* β-silicon carbide, sodium interstitial defect, charge +1, defect conc. 1E20 cm-3, w/o free-carrier scattering: PBEsol (partly with r2SCAN force constants) + T-matrix and Boltzmann transport (remark: the same calculation in r2SCAN missed its lab check on dopants that give free carriers; the defect's scattering is probably a little low) mean phonon scattering rate at 2 THz due solely to defect-induced IFC changes 0.12 ns⁻¹, mean phonon scattering rate at 3 THz due solely to defect-induced IFC changes 0.69 ns⁻¹, mean phonon scattering rate at 4 THz due solely to defect-induced IFC changes 2.6 ns⁻¹, mean phonon scattering rate at 6 THz due solely to defect-induced IFC changes 16 ns⁻¹, mean phonon scattering rate at 8 THz due solely to defect-induced IFC changes 78 ns⁻¹, mean phonon scattering rate at 12 THz due solely to defect-induced IFC changes 190 ns⁻¹
* amorphous indium gallium zinc oxide with an atomic ratio of In:Ga:Zn = 1:1:2, Zn atom (bonded to 4 O; 3.16 Å from the defect) at an O vacancy (charge +2; the missing O was bonded to 1 Ga and 2 Zn; nearest metals Zn at 1.9 Å, Zn at 2.1 Å, Ga at 2.6 Å, Ga at 3.1 Å and Zn at 3.2 Å): LAK on r2SCAN geometries (remark: such values missed their lab check; a learned potential made the glass) ⁶⁷Zn NMR quadrupolar coupling parameter C_Q -26.2 MHz